Computed values

| Formula | System | Functional | Theoretical band gap [eV] |
|---|---|---|---|
| zinc chloride (ZnCl2) | freestanding sheet | GGA-PBEsol | 4.63 |